First-principles data

Compound	System	Method	Remark	Result
amorphous In-Ga-Zn oxide (In:Ga:Zn = 10:1:1)	O atom (bonded to 4 In; 3.94 Å from the defect) at an O vacancy holding one H (charge +1; as H on metal; the missing O was bonded to 4 In; nearest metals In at 2.0 Å, In at 2.3 Å, In at 2.6 Å, In at 2.7 Å and Ga at 3.4 Å)	r2SCAN	such values missed their lab check; a learned potential made the glass	NQCC C_Q for ¹⁷O 2.41 MHz; quadrupolar asymmetry 0.84
non-crystalline Ga2O3	O atom (bonded to 3 Ga at 1.82 to 1.87 Å), pristine structure from quench run 2	r2SCAN with semicore states	such values missed their lab check; a learned potential made the glass	NQCC C_Q for ¹⁷O 5.23 MHz
amorphous InGaZnO4 (cooled at 270 K/ps)	O atom (bonded to 1 In, 1 Ga and 1 Zn at 1.80 to 2.10 Å), defect-free, quenched sample 8	HSE06 on r2SCAN geometries	such values missed their lab check; a learned potential made the glass	NQCC C_Q for ¹⁷O 6.27 MHz
amorphous In-Ga-Zn oxide (In:Ga:Zn = 1:1:2)	O atom (bonded to 1 In and 3 Zn; 2.58 Å from the defect) at an O vacancy holding one H (charge -1; as H on metal; the missing O was bonded to 1 In and 2 Zn; nearest metals Zn at 1.6 Å, Zn at 1.9 Å, In at 2.0 Å, Zn at 3.0 Å and Zn at 3.1 Å)	LAK on r2SCAN geometries	such values missed their lab check; a learned potential made the glass; it may ionize in a larger cell; metals trap two of the electrons, and in HSE06 such forms are almost never as stable as charge +1; the sign means little, as η is near 1	NQCC C_Q for ¹⁷O 2.02 MHz
amorphous In-Ga-Zn-O (In:Ga:Zn = 1:1:4)	O atom (bonded to 1 Ga and 3 Zn; 3.53 Å from the defect) at interstitial H (charge -1; as H on metal; nearest metals Zn at 1.7 Å, Zn at 1.8 Å, Zn at 2.4 Å, Zn at 2.6 Å and Zn at 2.6 Å)	LAK on r2SCAN geometries	such values missed their lab check; a learned potential made the glass; usually not the lowest form at this charge	NQCC C_Q for ¹⁷O -2.36 MHz
a-In-Ga-O (cation ratio In:Ga = 3:1)	O atom (bonded to 4 In; 3.71 Å from the defect) at an O vacancy (charge +2; the missing O was bonded to 2 In and 1 Ga; nearest metals In at 2.1 Å, Ga at 2.4 Å, In at 2.8 Å, In at 3.1 Å and In at 3.5 Å)	LAK on r2SCAN geometries	such values missed their lab check; a learned potential made the glass; includes a lasting rearrangement of the glass	NQCC C_Q for ¹⁷O 2.26 MHz
a-In-Ga-O (cation ratio In:Ga = 1:2)	O atom (bonded to 1 In and 3 Ga; 2.64 Å from the defect) at an O vacancy holding one H (charge -1; as H on metal; the missing O was bonded to 1 In and 3 Ga; nearest metals In at 2.0 Å, Ga at 2.1 Å, Ga at 2.2 Å, Ga at 2.4 Å and Ga at 3.2 Å)	LAK on r2SCAN geometries	such values missed their lab check; a learned potential made the glass; metals trap two of the electrons, and in HSE06 such forms are almost never as stable as charge +1	NQCC C_Q for ¹⁷O 3.83 MHz
a-In-Zn-O (cation ratio In:Zn = 1:1)	O atom (bonded to 3 In; 2.79 Å from the defect) at interstitial H (charge -1; as H on metal; nearest metals In at 1.8 Å, In at 2.0 Å, In at 2.9 Å, In at 2.9 Å and In at 3.0 Å)	r2SCAN	such values missed their lab check; a learned potential made the glass; usually not the lowest form at this charge	NQCC C_Q for ¹⁷O 3.69 MHz; quadrupolar asymmetry 0.70
amorphous In-Ga-Zn oxide (In:Ga:Zn = 5:1:3)	O atom (bonded to 2 In, 1 Ga and 1 Zn; 3.10 Å from the defect) at an O vacancy holding one H (charge -1; as H on metal; the missing O was bonded to 1 Ga and 2 Zn; nearest metals In at 1.6 Å, In at 1.8 Å, Zn at 1.9 Å, Zn at 3.5 Å and In at 3.6 Å)	LAK on r2SCAN geometries	such values missed their lab check; a learned potential made the glass; it may ionize in a larger cell; metals trap two of the electrons, and in HSE06 such forms are almost never as stable as charge +1	NQCC C_Q for ¹⁷O 1.87 MHz
amorphous In-Ga-Zn oxide (In:Ga:Zn = 5:1:6)	O atom (bonded to 1 In and 3 Zn at 1.96 to 2.18 Å), defect-free, quenched sample 4	HSE06 on r2SCAN geometries	such values missed their lab check; a learned potential made the glass	NQCC C_Q for ¹⁷O -1.79 MHz
amorphous In-Ga-Zn oxide (In:Ga:Zn = 2:2:1)	O atom (bonded to 1 In, 1 Ga and 1 Zn; 3.41 Å from the defect) at interstitial H (charge +1; as a hydroxyl; nearest metals Ga at 2.2 Å, Ga at 2.5 Å, Ga at 2.7 Å, In at 2.8 Å and Ga at 3.3 Å)	HSE06 on r2SCAN geometries	such values missed their lab check; a learned potential made the glass	NQCC C_Q for ¹⁷O 5.29 MHz
amorphous In-Ga-Zn-O (In:Ga:Zn = 2:1:2)	O atom (bonded to 1 In and 3 Zn; 3.68 Å from the defect) at interstitial H (charge +1; as a hydroxyl; nearest metals Ga at 2.3 Å, Ga at 2.3 Å, Zn at 2.7 Å, In at 2.8 Å and Zn at 3.0 Å)	LAK on r2SCAN geometries	such values missed their lab check; a learned potential made the glass; the sign means little, as η is near 1	NQCC C_Q for ¹⁷O -2.40 MHz
amorphous In-Ga-Zn-O (In:Ga:Zn = 2:1:3)	O atom (bonded to 2 In and 1 Ga at 1.89 to 2.07 Å), pristine structure from quench run 2	r2SCAN with semicore states	such values missed their lab check; a learned potential made the glass	NQCC C_Q for ¹⁷O 4.54 MHz
amorphous In-Ga-Zn-O (In:Ga:Zn = 3:1:2)	O atom (bonded to 2 In and 1 Zn; 3.77 Å from the defect) at an O vacancy (charge +2; the missing O was bonded to 1 In, 1 Ga and 2 Zn; nearest metals Zn at 2.0 Å, Zn at 2.3 Å, In at 2.6 Å, Ga at 2.6 Å and In at 3.3 Å)	r2SCAN	such values missed their lab check; a learned potential made the glass	NQCC C_Q for ¹⁷O 5.63 MHz; quadrupolar asymmetry 0.45
amorphous In-Ga-Zn-O (In:Ga:Zn = 4:2:3)	O atom (bonded to 1 In and 2 Zn; to 1 In and 3 Zn without the defect; 2.32 Å from the defect) at an O vacancy (charge +2; the missing O was bonded to 2 In, 1 Ga and 1 Zn; nearest metals Zn at 1.8 Å, Ga at 2.5 Å, In at 2.6 Å, In at 2.7 Å and Zn at 3.5 Å)	HSE06 on r2SCAN geometries	such values missed their lab check; a learned potential made the glass; the structure isn't a minimum in HSE06	NQCC C_Q for ¹⁷O 4.53 MHz
a-In-Ga-O (cation ratio In:Ga = 1:5)	O atom (bonded to 3 Ga; 2.46 Å from the defect) at an O vacancy (charge +2; the missing O was bonded to 3 Ga; nearest metals Ga at 1.7 Å, Ga at 2.1 Å, Ga at 2.2 Å, Ga at 2.4 Å and Ga at 3.2 Å)	r2SCAN	such values missed their lab check; a learned potential made the glass	NQCC C_Q for ¹⁷O 3.87 MHz; quadrupolar asymmetry 0.78
amorphous In-Ga-Zn-O (In:Ga:Zn = 1:3:2)	O atom (bonded to 1 In, 1 Ga and 1 Zn at 1.83 to 2.07 Å), pristine structure from quench run 5	r2SCAN	such values missed their lab check; a learned potential made the glass	NQCC C_Q for ¹⁷O 5.22 MHz; quadrupolar asymmetry 0.21
amorphous In-Ga-Zn-O (In:Ga:Zn = 1:2:1)	O atom (bonded to 1 In and 2 Ga; 1.57 Å from the defect) at interstitial H (charge +1; as a hydroxyl; nearest metals Ga at 2.5 Å, Ga at 2.5 Å, In at 2.6 Å, Ga at 2.9 Å and Ga at 3.3 Å)	HSE06 on r2SCAN geometries	such values missed their lab check; a learned potential made the glass; the sign means little, as η is near 1	NQCC C_Q for ¹⁷O 3.06 MHz
a-In-Zn-O (cation ratio In:Zn = 1:5)	O atom (neighbours Zn at 1.91 Å (which has 3 O), Zn at 2.01 Å (3 O), In at 2.18 Å (5 O), In at 2.26 Å (5 O); 2.08 Å from the defect) at an O vacancy holding one H (charge -1; as H on metal; the missing O was bonded to 1 In and 3 Zn; nearest metals Zn at 1.8 Å, Zn at 2.2 Å, In at 2.3 Å, Zn at 2.5 Å and Zn at 3.1 Å)	HSE06 on r2SCAN geometries	such values missed their lab check; a learned potential made the glass; it may ionize in a larger cell; metals trap two of the electrons, and in HSE06 such forms are almost never as stable as charge +1	NQCC C_Q for ¹⁷O 2.41 MHz; quadrupolar asymmetry 0.37
a-In-Zn-O (cation ratio In:Zn = 5:1)	O atom (bonded to 3 In and 1 Zn; 3.17 Å from the defect) at an O vacancy holding one H (charge +1; as H on metal; the missing O was bonded to 4 In; nearest metals In at 2.0 Å, In at 2.2 Å, In at 2.8 Å, In at 3.0 Å and In at 3.6 Å)	HSE06 on r2SCAN geometries	such values missed their lab check; a learned potential made the glass; the sign means little, as η is near 1	NQCC C_Q for ¹⁷O 4.18 MHz
amorphous In-Ga-Zn-O (In:Ga:Zn = 1:3:6)	O atom (bonded to 1 In and 3 Zn; 2.87 Å from the defect) at interstitial H (charge +1; as a hydroxyl; nearest metals Ga at 2.4 Å, Zn at 2.6 Å, Zn at 2.7 Å, Zn at 2.8 Å and Ga at 3.2 Å)	HSE06 on r2SCAN geometries	such values missed their lab check; a learned potential made the glass	NQCC C_Q for ¹⁷O 2.13 MHz
amorphous In-Ga-Zn-O (In:Ga:Zn = 2:1:1)	O atom (bonded to 1 In and 3 Ga; 2.83 Å from the defect) at an O vacancy (charge +2; the missing O was bonded to 2 Ga and 1 Zn; nearest metals Zn at 2.0 Å, Ga at 2.2 Å, Ga at 2.3 Å, Ga at 2.5 Å and Ga at 3.3 Å)	HSE06 on r2SCAN geometries	such values missed their lab check; a learned potential made the glass; the sign means little, as η is near 1	NQCC C_Q for ¹⁷O 2.81 MHz
amorphous In-Ga-Zn oxide (In:Ga:Zn = 4:1:1)	O atom (bonded to 1 In and 2 Ga; 2.47 Å from the defect) at an O vacancy holding one H (charge -1; as H on metal; the missing O was bonded to 1 In and 2 Ga; nearest metals Zn at 1.7 Å, In at 1.8 Å, In at 2.3 Å, In at 2.4 Å and Ga at 3.5 Å)	LAK on r2SCAN geometries	such values missed their lab check; a learned potential made the glass; metals trap two of the electrons, and in HSE06 such forms are almost never as stable as charge +1	NQCC C_Q for ¹⁷O 4.33 MHz
a-In-Ga-O (cation ratio In:Ga = 2:1)	O atom (bonded to 3 In; to 4 In without the defect; 1.66 Å from the defect) at interstitial H (charge +1; as a hydroxyl; nearest metals Ga at 2.5 Å, Ga at 2.6 Å, In at 2.7 Å, In at 2.8 Å and In at 2.9 Å)	HSE06 on r2SCAN geometries	such values missed their lab check; a learned potential made the glass	NQCC C_Q for ¹⁷O 3.25 MHz
a-Ga-Zn-O (cation ratio Ga:Zn = 1:5)	O atom (bonded to 1 Ga and 3 Zn; 2.62 Å from the defect) at an O vacancy holding one H (charge -1; as H on metal; the missing O was bonded to 4 Zn; nearest metals Zn at 1.4 Å, Zn at 1.6 Å, Zn at 1.8 Å, Zn at 2.2 Å and Zn at 3.6 Å)	HSE06 on r2SCAN geometries	such values missed their lab check; a learned potential made the glass; metals trap two of the electrons, and in HSE06 such forms are almost never as stable as charge +1	NQCC C_Q for ¹⁷O -3.22 MHz
a-Ga-Zn-O (cation ratio Ga:Zn = 2:1)	O atom (bonded to 2 Ga and 2 Zn; 3.39 Å from the defect) at an O vacancy (charge 0; the missing O was bonded to 3 Ga; nearest metals Ga at 1.6 Å, Ga at 1.7 Å, Ga at 2.4 Å, Ga at 2.8 Å and Zn at 3.1 Å)	r2SCAN	such values missed their lab check; a learned potential made the glass; includes a lasting rearrangement of the glass	NQCC C_Q for ¹⁷O -3.49 MHz; quadrupolar asymmetry 0.42
amorphous In-Zn oxide (In:Zn = 2:1)	O atom (bonded to 2 In and 3 Zn at 2.09 to 2.37 Å), defect-free, quenched sample 1	r2SCAN	such values missed their lab check; a learned potential made the glass	NQCC C_Q for ¹⁷O -1.25 MHz; quadrupolar asymmetry 0.72
a-In-Zn-O (cation ratio In:Zn = 1:2)	O atom (bonded to 1 In and 3 Zn; 2.77 Å from the defect) at interstitial H (charge +1; as a hydroxyl; nearest metals Zn at 2.4 Å, Zn at 2.6 Å, Zn at 2.6 Å, In at 2.7 Å and Zn at 2.8 Å)	r2SCAN	such values missed their lab check; a learned potential made the glass	NQCC C_Q for ¹⁷O 2.32 MHz; quadrupolar asymmetry 0.47
a-In-Ga-O (cation ratio In:Ga = 1:1)	O atom (neighbours Ga at 1.83 Å (which has 4 O), Ga at 1.92 Å (4 O), In at 2.12 Å (5 O); 3.94 Å from the defect) at an O vacancy (charge +2; the missing O was bonded to 1 In and 2 Ga; nearest metals Ga at 1.7 Å, Ga at 1.8 Å, In at 2.1 Å, Ga at 3.0 Å and Ga at 3.2 Å)	LAK on r2SCAN geometries	such values missed their lab check; a learned potential made the glass	NQCC C_Q for ¹⁷O 4.99 MHz; quadrupolar asymmetry 0.45
amorphous In-Ga-Zn-O (In:Ga:Zn = 3:1:1)	O atom (bonded to 1 In, 1 Ga and 1 Zn; 3.30 Å from the defect) at interstitial H (charge +1; as a hydroxyl; nearest metals Ga at 2.4 Å, Zn at 2.7 Å, Zn at 2.8 Å, Zn at 2.9 Å and Ga at 3.0 Å)	HSE06 on r2SCAN geometries	such values missed their lab check; a learned potential made the glass	NQCC C_Q for ¹⁷O 5.85 MHz
a-Ga-Zn-O (cation ratio Ga:Zn = 5:1)	O atom (bonded to 3 Ga; 3.38 Å from the defect) at an O vacancy (charge +2; the missing O was bonded to 2 Ga and 1 Zn; nearest metals Ga at 2.0 Å, Zn at 2.4 Å, Ga at 2.9 Å, Ga at 3.0 Å and Ga at 3.1 Å)	LAK on r2SCAN geometries	such values missed their lab check; a learned potential made the glass; includes a lasting rearrangement of the glass	NQCC C_Q for ¹⁷O 5.09 MHz